## CuHgSe₂ (I4̄2d), (103) surface
r2SCAN meta-GGA results
work function: 5.42 eV

## silver orthosilicate (P4₂/n), neutral Si-site vacancy (V_Si)
r2SCAN meta-GGA results
change of the net moment by a vacancy: 0.00 μB